Calculated properties

DFT (r2SCAN) run on BiNa₆K₆Sb₃ (space group Cm) (remark: doubtful: it includes the strain energy of another functional's geometry) finished: E_mix (ref. K₃Na₃Bi₂ and K₃Na₃Sb₂, both P3m1) = -0.259 meV/atom